Calculated properties

- ordered Ba0.5Sr0.5AgP (space group P-3m1): HSE06 calculated band gap 0.77 eV
- Cs3RbAu2HCl (space group Pm): HISS calculated band gap 3.08 eV
- TaMo5 (space group Cmmm): AM05 calculated band gap 0.00 eV
- BeZnSTe (space group R3m), -0.8% uniaxial strain along [0001]: DD-RSH-CAM calculated band gap 1.97 eV
- 1T-TaS2 (space group P-3m1), +2.4% biaxial strain in the (0001) plane, other dimensions held: HSE06+D3(BJ) calculated band gap 0.00 eV
- ordered Mo0.75W0.25O3 (space group Cm), +1.2% biaxial strain in the (001) plane: r2SCAN+SOC calculated band gap 1.78 eV
- chalcostibite CuSbS2, -2.4% biaxial strain in the (001) plane: HSE06 calculated band gap 1.84 eV [measured: CuSbS2 (Pnma): band gap = 1.5 eV (direct, p-type)]
- IrPtCuAl (space group F-43m): N12 calculated band gap 0.00 eV
- InPOS3 (space group P1), on the lattice of GaPOS3: B3PW91 calculated band gap 3.92 eV
- Pd3Ag (space group R-3m): HSE06 calculated band gap 0.00 eV
- Co2HfSi2 (space group Fmmm): PBEsol (remark: doubtful: it relaxed to a cell whose proportions differ from the given one's by over 8%) calculated band gap 0.00 eV
- Sc2RuSn (space group P4/mmm): LDA calculated band gap 0.00 eV
- Pd2AgZn6 (space group P-62m): HSEsol+SOC calculated band gap 0.00 eV
- AgZnVO4 (space group I-4): r²SCAN calculated band gap 2.49 eV
- Ti2WB2 (space group P4/mbm): BEEF-vdW calculated band gap 0.00 eV
- monoclinic Ga2S3, -0.5% uniaxial strain along [010]: PBEsol calculated band gap 1.76 eV [measured: unstrained Ga2S3 (α, monoclinic, Cc): optical gap = 3.44 eV]
- S (space group Cmcm): BLYP+D3(BJ) (remark: doubtful: it relaxed to a cell whose proportions differ from the given one's by over 8%) calculated band gap 0.81 eV [measured: S (Fddd): band gap = 2.5 eV]
- VMo2SiC4 (space group P3m1): LDA+SOC calculated band gap 0.00 eV
- Zr4Al7B (space group P-6m2): r²SCAN calculated band gap 0.00 eV
- Nb6PtGa (space group Pm-3): HISS+SOC calculated band gap 0.00 eV
- Sr2MgAu (space group Amm2): r2SCAN+SOC calculated band gap 0.00 eV
- Li3Au (space group Fm-3m): r²SCAN calculated band gap 0.00 eV
- D022 VPt3 (space group I4/mmm): HSE06 calculated band gap 0.00 eV
- Fr2Ag3Cl5 (space group C2/m): r2SCAN+SOC calculated band gap 2.65 eV